* CuIn0.25Al0.75Te2 in I-42d, random alloy: r²SCAN+rVV10 enthalpy of formation -0.38 eV atom⁻¹